Relaxed structures from a DFT study of Te on P's site at the P core of the 90° Shockley partial in InP (F-43m)

They can include metastable forms and reference structures, such as a clean host or a free molecule. Learned potentials proposed many of the starting structures, and made any amorphous part.

The defect in the dipole's cell (In288P287Te, charge -3), relaxed in r2SCAN:
576
Lattice="20.4103 -20.5032 0.021 22.9027 20.5032 -0.0398 0 0 16.707" pbc="T T T"
In 23.63 -16.664 0.042
P 16.291 -14.073 0.045
P 23.516 -14.108 0.019
In 18.708 -13.235 0.035
P 11.423 -10.659 0.044
P 18.67 -10.675 0.018
In 13.844 -9.795 0.019
In 21.083 -9.828 0.005
In 8.943 -6.378 0.033
P 37.662 -3.883 0.021
P 8.846 -3.822 0.035
In 3.97 -2.996 0.045
In 32.934 -2.974 0.036
P 36.896 3 0.044
In 31.967 3.805 0.036
In 39.316 3.871 0.034
P 31.928 6.381 0.015
In 27.042 7.223 -0.021
In 34.342 7.26 0.025
P 19.834 9.843 -0.013
P 27.057 9.794 -0.009
In 15.03 10.665 -0.009
In 22.237 10.685 -0.013
In 29.472 10.664 0.005
P 14.977 13.212 0.023
P 22.18 13.24 0.004
P 29.434 13.231 -0.001
In 17.365 14.067 -0.006
In 24.586 14.087 0
P 24.464 16.643 0.012
In 19.62 17.513 0.019
P 21.241 -17.526 0.06
P 3.599 -0.452 0.121
P 32.714 -0.439 0.125
P 39.737 -0.431 0.053
In 1.193 0.428 0.096
In 8.195 0.398 0.05
In 14.541 0.598 0.188
In 12.06 0.595 1.466
P 12.74 -3.725 1.938
In 25.395 0.364 1.869
P 31.818 -7.366 2.037
In 12.66 -6.303 2.044
P 27.136 -3.893 2.019
In 22.489 -2.971 2.045
In 29.517 -3.025 2.014
P 29.806 -0.494 1.98
P 22.913 -0.439 2.037
P 25.745 2.934 2.016
P 11.434 3.038 2.014
In 28.235 3.705 1.983
In 6.768 3.891 2.047
In 13.796 3.945 2.035
P 28.269 6.311 2.039
In 9.073 7.278 2.021
In 20.048 -16.652 2.145
P 19.92 -14.096 2.121
P 27.09 -14.068 2.069
In 15.032 -13.271 2.137
In 22.323 -13.248 2.107
P 15.031 -10.687 2.115
P 22.275 -10.693 2.092
P 29.445 -10.688 2.054
In 31.857 -9.895 2.054
In 10.21 -9.773 2.134
In 17.455 -9.827 2.109
In 24.674 -9.833 2.081
P 17.498 -7.26 2.103
P 24.686 -7.286 2.069
P 10.221 -7.184 2.12
In 19.923 -6.407 2.085
In 27.084 -6.432 2.055
In 34.166 -6.433 2.118
P 5.226 -3.832 2.142
P 20.063 -3.849 2.083
In 36.485 -3.163 2.149
In 15.264 -2.929 2.057
P 15.897 -0.444 2.108
In 18.267 0.431 2.088
In 40.885 0.458 2.135
P 4.408 2.968 2.105
P 18.514 2.989 2.062
In 20.915 3.853 2.055
P 35.522 6.3 2.109
P 21.007 6.414 2.065
P 13.847 6.478 2.058
In 30.684 7.217 2.102
In 16.248 7.283 2.064
In 23.416 7.265 2.063
P 16.237 9.827 2.071
P 23.436 9.827 2.078
P 30.703 9.806 2.092
In 18.627 10.685 2.076
In 25.851 10.674 2.078
P 18.565 13.237 2.091
P 25.81 13.239 2.091
In 20.958 14.089 2.089
In 28.224 14.11 2.095
P 20.827 16.644 2.103
In 23.219 17.503 2.093
P 22.879 20.054 2.104
P 17.641 -17.496 2.159
P 34.066 -3.879 2.155
In 7.646 -2.928 2.166
Te 35.853 -0.409 2.205
In 4.822 0.425 2.184
P 33.057 2.85 2.191
In 35.565 3.679 2.157
P 7.269 -0.385 2.278
In 32.236 0.362 2.494
P 12.319 -0.424 3.855
In 28.707 0.421 4.023
In 28.244 -9.883 4.149
P 28.222 -7.349 4.139
In 30.633 -6.598 4.134
P 30.599 -4.088 4.056
P 23.634 -3.855 4.139
In 26.043 -2.997 4.112
In 11.636 -2.888 4.098
P 26.332 -0.448 4.107
In 21.767 0.433 4.141
P 14.932 2.974 4.108
P 22.101 2.984 4.136
In 17.32 3.842 4.141
In 24.541 3.823 4.098
In 10.278 3.934 4.116
P 24.627 6.395 4.137
P 10.266 6.474 4.11
In 27.058 7.231 4.119
In 12.662 7.291 4.147
P 12.64 9.825 4.138
P 21.239 -17.526 4.234
In 23.636 -16.671 4.216
P 16.299 -14.075 4.223
P 23.511 -14.116 4.196
In 25.904 -13.261 4.176
In 18.713 -13.236 4.209
P 11.416 -10.687 4.214
P 18.674 -10.679 4.193
P 25.847 -10.713 4.166
In 13.826 -9.774 4.194
In 21.085 -9.83 4.18
P 21.115 -7.275 4.169
P 13.847 -7.188 4.165
In 16.295 -6.368 4.188
In 23.519 -6.406 4.152
In 9.023 -6.25 4.213
P 16.408 -3.804 4.189
P 9.063 -3.644 4.221
In 3.933 -3.001 4.218
In 18.874 -2.964 4.165
P 3.554 -0.456 4.212
P 19.333 -0.432 4.22
P 39.778 -0.434 4.236
In 1.144 0.423 4.221
In 14.715 0.401 4.185
P 29.366 2.921 4.152
P 36.919 3.002 4.243
P 7.889 3.096 4.155
In 39.329 3.873 4.21
P 31.879 6.348 4.214
P 17.41 6.402 4.152
In 34.314 7.223 4.19
In 19.806 7.263 4.151
P 19.816 9.822 4.165
P 27.084 9.813 4.153
In 15.035 10.664 4.152
In 22.218 10.676 4.164
In 29.5 10.712 4.173
P 14.987 13.205 4.158
P 22.162 13.234 4.18
P 29.504 13.297 4.175
In 17.371 14.069 4.194
In 24.567 14.082 4.175
P 24.434 16.638 4.185
In 19.63 17.51 4.198
P 37.674 -3.885 4.26
In 32.898 -3.134 4.316
In 31.871 3.761 4.256
In 37.399 0.481 4.375
In 8.381 0.581 4.404
P 32.213 -0.656 4.904
In 10.862 0.587 5.665
P 30.16 -0.679 5.825
In 29.55 -3.168 6.14
P 29.445 -10.696 6.239
P 31.828 -7.353 6.24
P 24.681 -7.286 6.242
In 27.087 -6.46 6.23
P 20.07 -3.852 6.244
P 27.145 -3.912 6.202
In 22.494 -2.982 6.233
P 22.887 -0.442 6.243
In 25.289 0.449 6.223
P 11.448 3.036 6.179
P 18.49 2.985 6.235
P 25.69 2.992 6.223
In 20.904 3.841 6.219
In 28.14 3.843 6.202
In 13.837 3.863 6.213
P 13.844 6.417 6.218
P 21.003 6.405 6.235
P 28.236 6.406 6.239
In 9.072 7.267 6.21
In 16.232 7.274 6.237
In 23.416 7.252 6.225
P 16.227 9.824 6.244
P 23.431 9.815 6.246
In 25.847 10.657 6.241
P 17.628 -17.514 6.344
In 20.033 -16.662 6.325
P 19.912 -14.103 6.302
P 27.088 -14.079 6.277
In 22.316 -13.255 6.285
In 15.07 -13.228 6.311
P 15.046 -10.657 6.28
P 22.27 -10.697 6.271
In 31.85 -9.881 6.251
In 10.214 -9.782 6.302
In 17.469 -9.818 6.28
In 24.669 -9.836 6.25
P 17.51 -7.258 6.262
P 10.223 -7.191 6.297
In 34.218 -6.51 6.288
In 19.932 -6.406 6.257
In 12.659 -6.306 6.277
P 34.146 -3.988 6.329
P 5.2 -3.859 6.292
P 12.729 -3.721 6.279
In 36.448 -2.97 6.327
In 7.608 -2.933 6.285
In 15.232 -2.911 6.3
P 7.007 -0.443 6.33
P 36.138 -0.428 6.333
In 4.64 0.414 6.331
In 18.106 0.44 6.293
In 40.902 0.435 6.348
P 4.393 2.971 6.289
P 33.224 2.972 6.336
In 35.66 3.835 6.338
In 6.765 3.877 6.271
P 35.559 6.406 6.288
In 30.672 7.248 6.287
P 30.698 9.828 6.27
In 18.622 10.678 6.257
P 18.565 13.229 6.282
P 25.798 13.221 6.256
In 20.955 14.095 6.272
In 28.21 14.09 6.255
P 20.827 16.649 6.292
In 23.218 17.508 6.282
P 22.92 20.064 6.296
P 15.646 -0.374 6.412
In 33.684 0.46 6.64
P 10.582 -0.442 8.036
In 29.118 0.399 8.054
P 26.599 -0.439 8.204
P 29.405 2.951 8.249
In 25.895 -13.219 8.349
P 25.854 -10.676 8.341
In 28.257 -9.853 8.326
P 21.118 -7.267 8.349
P 28.251 -7.315 8.32
P 13.88 -7.235 8.342
In 30.653 -6.505 8.324
In 23.529 -6.402 8.334
P 30.649 -3.977 8.271
P 16.462 -3.844 8.344
P 23.665 -3.844 8.319
In 18.905 -2.984 8.34
In 26.078 -2.965 8.291
In 11.262 -2.911 8.271
P 19.334 -0.449 8.334
In 21.737 0.443 8.317
P 7.945 2.972 8.336
P 22.07 2.992 8.321
P 15.014 3.11 8.325
In 10.303 3.89 8.277
In 17.388 3.917 8.329
In 24.497 3.854 8.311
P 10.262 6.435 8.292
P 24.601 6.413 8.329
P 17.441 6.462 8.328
In 12.662 7.252 8.305
In 19.838 7.292 8.329
In 27.026 7.252 8.333
P 12.649 9.788 8.304
P 19.834 9.842 8.343
P 27.051 9.816 8.345
In 15.037 10.653 8.342
In 22.237 10.684 8.34
P 21.238 -17.53 8.411
In 23.627 -16.667 8.395
P 16.281 -14.103 8.401
P 23.515 -14.11 8.373
In 18.695 -13.247 8.39
P 11.412 -10.68 8.398
P 18.668 -10.682 8.373
In 13.834 -9.808 8.375
In 21.081 -9.828 8.36
In 8.943 -6.376 8.386
In 16.317 -6.398 8.356
P 37.635 -3.854 8.413
P 8.846 -3.82 8.388
In 32.996 -3.065 8.408
In 3.965 -2.997 8.395
P 39.693 -0.434 8.405
In 1.175 0.421 8.435
In 8.195 0.397 8.403
P 36.882 2.925 8.409
In 31.895 3.761 8.397
In 39.281 3.829 8.395
P 31.887 6.352 8.37
In 34.315 7.229 8.386
In 29.47 10.672 8.361
P 14.986 13.191 8.372
P 22.176 13.24 8.355
P 29.433 13.237 8.353
In 17.351 14.106 8.361
In 24.583 14.084 8.352
P 24.46 16.64 8.361
In 19.596 17.523 8.375
P 3.586 -0.454 8.466
In 37.201 0.333 8.533
In 14.541 0.6 8.544
P 33.669 -0.717 8.807
In 12.059 0.596 9.821
P 29.917 -0.514 10.238
P 12.74 -3.724 10.291
In 25.381 0.426 10.314
P 27.091 -14.069 10.422
P 22.277 -10.692 10.445
P 29.45 -10.689 10.41
In 31.863 -9.898 10.408
In 24.675 -9.829 10.434
P 31.847 -7.372 10.392
P 24.694 -7.278 10.422
In 19.926 -6.405 10.439
In 27.096 -6.433 10.405
In 12.66 -6.303 10.396
P 27.174 -3.883 10.383
P 20.073 -3.845 10.435
In 29.572 -3.051 10.356
In 22.502 -2.97 10.406
In 15.263 -2.928 10.411
P 22.924 -0.431 10.385
In 18.265 0.435 10.45
P 11.435 3.039 10.369
P 18.512 2.993 10.419
P 25.715 2.978 10.382
In 28.18 3.797 10.366
In 6.767 3.889 10.399
In 13.797 3.946 10.39
In 20.912 3.858 10.422
P 21.006 6.417 10.423
P 28.249 6.373 10.408
P 13.848 6.478 10.415
In 9.073 7.277 10.375
In 16.249 7.284 10.421
In 23.417 7.265 10.429
P 16.236 9.828 10.433
P 23.435 9.828 10.435
P 30.701 9.813 10.447
In 18.625 10.691 10.43
In 25.849 10.675 10.442
P 18.561 13.24 10.442
P 25.808 13.24 10.447
In 20.954 14.093 10.442
In 28.222 14.111 10.449
In 23.212 17.499 10.444
P 17.638 -17.52 10.509
In 20.036 -16.661 10.495
P 19.919 -14.102 10.472
In 15.021 -13.285 10.488
In 22.32 -13.249 10.459
P 15.029 -10.697 10.468
In 10.209 -9.772 10.485
In 17.453 -9.83 10.461
P 17.5 -7.261 10.456
P 10.221 -7.183 10.472
In 34.214 -6.464 10.495
P 34.155 -3.946 10.523
P 5.223 -3.831 10.494
In 7.644 -2.927 10.518
In 36.476 -2.886 10.508
P 15.896 -0.442 10.464
In 4.815 0.422 10.531
In 40.88 0.424 10.477
P 33.047 2.831 10.506
P 4.407 2.967 10.457
In 35.571 3.647 10.499
P 35.513 6.281 10.461
In 30.683 7.226 10.461
P 20.824 16.642 10.452
P 22.886 20.049 10.453
P 7.264 -0.385 10.628
P 36.015 -0.41 10.621
In 32.328 0.312 10.619
P 12.318 -0.424 12.209
In 28.769 0.428 12.272
P 30.631 -4.091 12.413
P 23.512 -14.116 12.547
In 25.905 -13.259 12.527
P 18.676 -10.681 12.544
P 25.849 -10.71 12.518
In 28.246 -9.876 12.5
In 13.827 -9.773 12.543
In 21.087 -9.829 12.532
P 21.121 -7.273 12.521
P 28.228 -7.342 12.494
P 13.848 -7.186 12.516
In 30.643 -6.6 12.473
In 16.296 -6.366 12.54
In 23.525 -6.4 12.507
P 16.411 -3.802 12.54
P 23.649 -3.849 12.495
In 18.878 -2.961 12.517
In 26.062 -2.989 12.473
In 11.634 -2.888 12.451
P 26.391 -0.441 12.474
In 14.713 0.402 12.541
In 21.787 0.432 12.511
In 37.411 0.392 12.508
P 29.372 2.929 12.468
P 14.931 2.975 12.463
P 22.102 2.984 12.5
P 7.888 3.096 12.509
In 17.319 3.843 12.5
In 24.542 3.819 12.504
In 10.277 3.935 12.469
In 39.312 3.85 12.55
P 17.408 6.403 12.51
P 24.628 6.392 12.506
P 10.266 6.474 12.464
In 27.057 7.233 12.516
In 34.315 7.226 12.532
In 12.662 7.293 12.503
In 19.805 7.264 12.51
P 12.642 9.827 12.497
P 19.816 9.821 12.516
P 27.084 9.814 12.521
In 15.04 10.66 12.524
In 22.218 10.677 12.522
In 29.5 10.712 12.532
P 22.162 13.233 12.532
P 29.503 13.298 12.529
In 17.368 14.099 12.535
In 24.567 14.081 12.532
P 24.434 16.637 12.537
P 21.238 -17.527 12.584
In 23.634 -16.671 12.567
P 16.3 -14.089 12.569
In 18.71 -13.241 12.558
P 11.416 -10.683 12.564
In 9.022 -6.25 12.565
P 37.673 -3.863 12.566
P 9.061 -3.643 12.574
In 32.95 -3.144 12.604
In 3.933 -3.001 12.571
P 3.558 -0.456 12.566
P 19.347 -0.431 12.571
P 39.835 -0.438 12.62
In 1.148 0.422 12.569
P 36.922 2.956 12.582
In 31.882 3.741 12.576
P 31.885 6.336 12.559
P 14.999 13.195 12.553
In 19.635 17.515 12.554
In 8.377 0.58 12.756
P 32.3 -0.659 13.073
P 30.265 -0.7 13.995
In 10.858 0.586 14.017
In 29.554 -3.156 14.481
P 11.445 3.035 14.533
P 27.089 -14.075 14.629
In 22.32 -13.251 14.636
In 15.084 -13.215 14.649
P 22.274 -10.694 14.623
P 29.447 -10.688 14.592
P 15.052 -10.646 14.629
In 31.851 -9.866 14.605
In 17.475 -9.812 14.629
In 24.672 -9.831 14.602
P 17.513 -7.253 14.614
P 24.686 -7.282 14.594
P 31.824 -7.335 14.598
P 10.223 -7.19 14.649
In 19.935 -6.404 14.609
In 27.087 -6.436 14.578
In 12.659 -6.305 14.628
P 5.2 -3.859 14.646
P 20.071 -3.851 14.593
P 27.142 -3.892 14.573
P 12.729 -3.72 14.631
In 22.496 -2.977 14.59
In 36.467 -2.999 14.64
In 7.608 -2.933 14.639
P 22.928 -0.448 14.59
P 36.215 -0.445 14.61
In 18.112 0.437 14.645
P 25.727 2.949 14.591
P 4.393 2.974 14.641
P 18.491 2.983 14.59
In 20.906 3.837 14.585
In 28.193 3.76 14.581
In 6.765 3.879 14.624
In 13.834 3.863 14.567
In 35.687 3.868 14.633
P 28.257 6.348 14.606
P 13.842 6.418 14.573
P 21.002 6.402 14.592
P 35.573 6.432 14.633
In 30.68 7.232 14.635
In 9.073 7.274 14.563
In 16.231 7.271 14.597
In 23.415 7.25 14.589
P 16.23 9.82 14.612
P 23.432 9.814 14.603
P 30.701 9.817 14.622
In 18.623 10.677 14.606
In 25.848 10.657 14.606
P 18.571 13.228 14.617
P 25.799 13.221 14.614
In 20.961 14.092 14.627
In 28.21 14.09 14.61
P 20.839 16.645 14.644
In 23.228 17.509 14.637
P 17.634 -17.507 14.694
In 20.04 -16.657 14.675
P 19.916 -14.098 14.652
In 10.214 -9.782 14.651
In 34.207 -6.468 14.654
P 34.129 -3.93 14.706
In 15.233 -2.911 14.651
P 7.006 -0.443 14.685
In 4.641 0.415 14.685
In 25.378 0.379 14.677
In 40.954 0.451 14.694
P 33.266 2.984 14.654
P 22.958 20.066 14.664
P 15.65 -0.375 14.764
In 33.844 0.473 14.792
In 30.211 0.368 16.341
P 10.581 -0.443 16.389
P 30.617 -3.957 16.639
In 11.262 -2.912 16.625
In 26.026 -2.901 16.648
P 26.739 -0.482 16.603
P 29.559 2.883 16.591
In 10.302 3.892 16.63
P 10.261 6.438 16.645
In 25.897 -13.216 16.702
P 25.853 -10.675 16.694
In 28.255 -9.847 16.676
P 21.112 -7.272 16.702
P 28.237 -7.31 16.672
P 13.883 -7.226 16.694
In 30.63 -6.488 16.674
In 16.321 -6.394 16.707
In 23.522 -6.411 16.687
P 23.646 -3.864 16.672
P 16.463 -3.841 16.696
In 18.907 -2.983 16.69
P 19.343 -0.451 16.681
In 21.756 0.429 16.659
In 37.339 0.473 16.659
P 7.944 2.974 16.69
P 22.089 2.982 16.673
P 15.012 3.108 16.678
In 24.528 3.835 16.664
In 17.386 3.911 16.682
P 24.61 6.399 16.682
P 17.442 6.456 16.684
In 12.661 7.257 16.658
In 19.836 7.292 16.682
P 12.645 9.795 16.658
